Calculated properties

## a-InGaZnO4 (low density, 5.53 g/cc), O atom (bonded to 2 In and 1 Ga; 2.76 Å from the defect) at an O vacancy holding two H (charge 0; as two H on metals; the missing O was bonded to 3 In and 1 Ga; nearest metals Ga at 1.9 Å, In at 2.3 Å, In at 2.4 Å, In at 2.8 Å and Zn at 3.3 Å)
r²SCAN results
remark: such values missed their lab check; a learned potential made the glass; includes a lasting rearrangement of the glass; the sign means little, as η is near 1
¹⁷O quadrupolar coupling constant C_Q: 4.36 MHz
quadrupolar asymmetry parameter η_Q: 0.92

## amorphous mixed oxide of indium, gallium and zinc in the atomic proportions 3:1:1, O atom (bonded to 2 In and 2 Zn at 1.98 to 2.18 Å), pristine structure from quench run 8
HSE06 on r2SCAN geometries results
remark: such values missed their lab check; a learned potential made the glass
¹⁷O quadrupolar coupling constant C_Q: 1.99 MHz

## amorphous In-Zn oxide (In:Zn = 5:1), O atom (bonded to 3 In and 1 Zn; 3.89 Å from the defect) at an O vacancy with one H 4.1 Å away (charge +1; as H on metal; the missing O was bonded to 4 In; the metals nearest to the vacant site are In at 2.2 Å, In at 2.3 Å, In at 2.5 Å, In at 2.7 Å and Zn at 2.9 Å)
HSE06 on r2SCAN geometries results
remark: such values missed their lab check; a learned potential made the glass
¹⁷O quadrupolar coupling constant C_Q: 1.98 MHz

## amorphous mixed oxide of indium, gallium and zinc in the atomic proportions 1:4:1, O atom (bonded to 3 In and 1 Ga; 3.48 Å from the defect) at an O vacancy holding one H (charge -1; as H on metal; the missing O was bonded to 1 In, 2 Ga and 1 Zn; nearest metals Zn at 2.1 Å, In at 2.2 Å, Ga at 2.2 Å, Ga at 2.8 Å and Zn at 3.1 Å)
HSE06 on r2SCAN geometries results
remark: such values missed their lab check; a learned potential made the glass; it may ionize in a larger cell; metals trap two of the electrons, and in HSE06 such forms are almost never as stable as charge +1
¹⁷O quadrupolar coupling constant C_Q: 3.15 MHz

## amorphous mixed oxide of indium, gallium and zinc in the atomic proportions 5:1:6, O atom (bonded to 2 In and 2 Zn at 1.94 to 2.21 Å), pristine structure from quench run 5
r²SCAN results
remark: such values missed their lab check; a learned potential made the glass
¹⁷O quadrupolar coupling constant C_Q: 1.93 MHz
quadrupolar asymmetry parameter η_Q: 0.42

## amorphous mixed oxide of indium, gallium and zinc in the atomic proportions 1:1:4, O atom (bonded to 1 In, 1 Ga and 2 Zn; 3.63 Å from the defect) at interstitial H (charge -1; as a hydroxyl; nearest metals Zn at 2.4 Å, Ga at 2.6 Å, Zn at 2.6 Å, Ga at 2.7 Å and Zn at 2.8 Å)
HSE06 on r2SCAN geometries results
remark: such values missed their lab check; a learned potential made the glass; the structure isn't a minimum in HSE06; it may ionize in a larger cell; metals trap two of the electrons, and in HSE06 such forms are almost never as stable as charge +1; includes a lasting rearrangement of the glass
¹⁷O quadrupolar coupling constant C_Q: 3.12 MHz

## indium zinc oxide (amorphous, 1 In per 3 Zn), O atom (bonded to 1 In and 3 Zn; 2.69 Å from the defect) at interstitial H (charge +1; as a hydroxyl; nearest metals Zn at 2.3 Å, Zn at 2.5 Å, Zn at 2.5 Å, Zn at 2.5 Å and In at 2.6 Å)
HSE06 on r2SCAN geometries results
remark: such values missed their lab check; a learned potential made the glass
¹⁷O quadrupolar coupling constant C_Q: 3.30 MHz

## amorphous In-Ga-Zn oxide (In:Ga:Zn = 5:1:3), O atom (bonded to 1 In, 1 Ga and 2 Zn; 3.50 Å from the defect) at interstitial H (charge -1; as H on metal; nearest metals In at 1.8 Å, In at 1.9 Å, Zn at 2.8 Å, Ga at 2.9 Å and Zn at 3.2 Å)
LAK on r2SCAN geometries results
remark: such values missed their lab check; a learned potential made the glass; usually not the lowest form at this charge
¹⁷O quadrupolar coupling constant C_Q: 2.08 MHz